Simulation summary

Calculations on the reaction O-[C6H15Si]* + MoO2Cl2 → O-MoOCl2(O[C6H15Si])* at a full inhibitor layer of butyl(dimethylamino)dimethylsilane (bound by SiMe2(nBu)(NMe2) + H* → SiC6H15* + C2H7N; 2.7 per nm²) on amorphous Al2O3 with 7.2 OH per nm² (1.11 nm² cell) with rev-vdW-DF2//r²SCAN+rVV10 (remark: not checked against measurements; a higher saddle may lie on the way; an unconfirmed saddle; one patch of a glass that a learned potential made; the slab has a lower form) yield a transition-state energy (relative to the separated reactants) of 0.91 eV and an activation barrier (from the adsorbed state) of 1.28 eV. With optB88-vdW//r²SCAN+rVV10, we obtain for the reaction AlMe3 → AlMe2* + Me* (AlMe3 = trimethylaluminium) at a full inhibitor layer of bis(dimethylamino)dimethylsilane (bound by SiMe2(NMe2)2 → SiC6H17N2* + ½ H2; 1.9 per nm²) on bare (0001) face of ruthenium (cell footprint 1.57 nm²) (remark: not checked against measurements; from a constrained structure, not a true saddle; the inhibitors move aside, over an unknown barrier; the top may be a constrained point on the way into the layer) a transition-state energy (relative to the separated reactants) of -0.20 eV. With HSE06-D3(BJ)//r²SCAN+rVV10, we obtain for the reaction [C5H7O2]* + MoO2Cl2 → Cl* + [C5H7O2]MoO2Cl* at a full inhibitor layer of acetylacetone (enol) (bound by Hacac + OH* → C5H7O2* + H2O; 2.0 per nm²), less one molecule per cell, on amorphous TiO₂ film surface with an areal OH density of 4.1/nm² (cell footprint 1.46 nm²) (remark: not checked against measurements; one patch of a glass that a learned potential made) a transition-state energy (relative to the separated reactants) of -0.16 eV, an activation barrier (from the adsorbed state) of 1.05 eV and a reaction energy (from the separated reactants to the adsorbed products) of -1.06 eV. Calculations on the reaction O-H* + HfCl4 → O-HfCl3* + HCl at a full inhibitor layer of CF3COOH (bound by CF3COOH + OH* → C2O2F3* + H2O; 4.2 per nm²), less one molecule per cell, on amorphous HfO2 with 6.7 OH per nm² (1.19 nm² cell) with rev-vdW-DF2//r²SCAN+rVV10 (remark: not checked against measurements; from a constrained structure, not a true saddle; one patch of a glass that a learned potential made; the products lie above the transition state) yield a transition-state energy (relative to the separated reactants) of 0.12 eV and a shift of the transition-state energy by the inhibitor (inhibited less uninhibited surface, each at its best site) of 1.43 eV. With optB88-vdW//r²SCAN+rVV10, we obtain for the reaction HfCp(NMe2)3 → C11H22HfN3* + H* (by C-H scission; HfCp(NMe2)3 = (cyclopentadienyl)tris(dimethylamido)hafnium) at a full inhibitor layer of 2,2,6,6-tetramethyl-3,5-heptanedione (enol) (bound by Hthd → C11H19O2* + ½ H2; 1.3 per nm²), less one molecule per cell, on bare (110) face of tungsten (cell footprint 1.48 nm²) (remark: not checked against measurements) a transition-state energy (relative to the separated reactants) of -1.81 eV, an activation barrier (from the adsorbed state) of 0.46 eV, a shift of the transition-state energy by the inhibitor (inhibited less uninhibited surface, each at its best site) of 0.71 eV and a reaction energy (from the separated reactants to the adsorbed products) of -2.93 eV. With r²SCAN+rVV10, we obtain for the reaction [CHO2]* + Ru(tmm)(CO)3 → [CHO2]Ru(tmm)(CO)2* + CO (Ru(tmm)(CO)3 = tricarbonyl(trimethylenemethane)ruthenium) at a full inhibitor layer of HCOOH (bound by HCOOH + OH* → CHO2* + H2O; 4.1 per nm²) on amorphous SiO₂ film surface with an areal OH density of 4.1/nm² (cell footprint 1.45 nm²) (remark: not checked against measurements; an unconfirmed saddle; one patch of a glass that a learned potential made; the slab has a lower form) a transition-state energy (relative to the separated reactants) of 1.41 eV and an activation barrier (from the adsorbed state) of 1.95 eV. With r²SCAN on r²SCAN+rVV10 geometries, we obtain for the reaction Si-N + NH3 → Si-NH2 + H-N of one molecule with one Si-N bond in Si₃N₄ in non-crystalline form (one representative bond, d(Si–N) = 1.74 Å, forming ∠Si–N–Si = 118° and 124°, attacked Si bound to 4 N, leaving N to 3 Si) (remark: barely checked against measurements; a learned potential made the glass; other bonds change too; probably about 0.2 eV too low, to judge by coupled cluster on molecules; the highest of 2 saddles; the attacked bond doesn't fully break; a higher saddle may lie on the way) a transition-state energy (relative to the free gas and the empty glass) of 3.36 eV. Calculations on the reaction WF6 → WF5* + F* at a full inhibitor layer of bis(dimethylamino)dimethylsilane (bound by SiMe2(NMe2)2 → SiC4H12N* + C2H6N*; 1.1 per nm²), less one molecule per cell, on clean TiN (100) facet (cell footprint 1.78 nm²) with r²SCAN+rVV10 (remark: not checked against measurements; its electronic state is in doubt) yield a transition-state energy (relative to the separated reactants) of -3.41 eV, an activation barrier (from the adsorbed state) of 0.58 eV, a shift of the transition-state energy by the inhibitor (inhibited less uninhibited surface, each at its best site) of -0.29 eV and a reaction energy (from the separated reactants to the adsorbed products) of -5.09 eV.